Bi2O2Te (bismuth oxytelluride) (I4/mmm); PBE; near-Fermi-level density of states (DOS, window half-width ≈ 0.2 eV): 0.038 states/eV per atom